Computed values

formula, symmetry, system, functional, V_0 (RPBE) [A^3/atom], ΔE_f (RPBE) [eV per atom]
cubic cobalt scandium telluride CoScTe, F-43m, compare: mixture, RPBE, 19.01, -0.711
hexagonal Ba2 C6 F5 Sr1, P-6m2, compare: mixture, RPBE, 14.18, -1.968